Calculated properties

DFT-r2SCAN run on TaAu (#123), 3/3 superlattice finished: energy of formation = -0.1 eV/atom
DFT-HSE06 run on Hg7S5Te2 (#160) finished: energy of formation = -0.2 eV/atom
mBEEF run on LiScSTe (#156) (remark: doubtful: the cell isn't fully relaxed) finished: energy of formation = -1.6 eV/atom
RPA@r2SCAN run on A15 Nb3Ir finished: energy of formation = -0.5 eV/atom
PET-OMat-S (machine-learned potential) run on BaFe2Sb2 (#139) (remark: not the ground state) finished: energy of formation = -0.2 eV/atom
DFT-HSE06 run on Hg5MgS4Te2 (#156) finished: energy of formation = -0.4 eV/atom
MACE-MPA-0 (machine-learned potential) run on Ba2TaSnO6 (#225) finished: energy of formation = -2.7 eV/atom
DFT-PBEsol run on In2AlSb3 (P3m1) finished: energy of formation = -0.1 eV/atom
PET-MAD-S 1.6 (machine-learned potential) run on In4GaN3As2 (#160) finished: energy of formation = 0.0 eV/atom
PET-MAD-S 1.6 (machine-learned potential) run on Mg3AuZn2 (P4/mmm) finished: energy of formation = -0.3 eV/atom
AM05 run on In6AlAs6Bi (#160) (remark: doubtful: it includes the strain energy of another functional's geometry) finished: energy of formation = -0.2 eV/atom
SCAN+rVV10 run on Ca2GdO3 (#164) (remark: not the ground state; doubtful: it includes the strain energy of another functional's geometry) finished: energy of formation = -3.2 eV/atom
DFT-HSE06 run on TiPdPtIn (#216) finished: energy of formation = -0.8 eV/atom
MACE-MPA-0 (machine-learned potential) run on FeMn4Ni4 (#139) (remark: not the ground state) finished: energy of formation = 0.0 eV/atom
DFT-r2SCAN run on InSn2 (#58) (remark: doubtful: it relaxed to a cell whose proportions differ from the given one's by over 8%) finished: energy of formation = 0.2 eV/atom
HSE06+D3(BJ) run on WOCl4 (#2) finished: energy of formation = -1.2 eV/atom; vs experimental value: WOCl4 (tetragonal, I4): formation enthalpy -689 kJ/mol
DFT-HSE06 run on ScNaO2 (R-3m) finished: energy of formation = -2.7 eV/atom
DFT-r2SCAN run on ordered Al0.25In0.75P0.25As0.25Sb0.5 (#8) finished: energy of formation = -0.3 eV/atom
DFT-r2SCAN run on MgLi2SnSe3Te (#8) finished: energy of formation = -1.0 eV/atom
DFT-PBEsol run on SnHfSi2O8 (#12) finished: energy of formation = -2.6 eV/atom
DFT-HSE06 run on Ru2CuAl9 (P-3m1) finished: energy of formation = -0.3 eV/atom
DFT-r2SCAN run on YCuAs (P-6m2) finished: energy of formation = -1.0 eV/atom
DFT-HSE06 run on CaPb4S5 (#71) finished: energy of formation = -0.9 eV/atom
DFT (LDA) run on Ti6AgAl (#187) (remark: doubtful: it includes the strain energy of another functional's geometry) finished: energy of formation = -0.1 eV/atom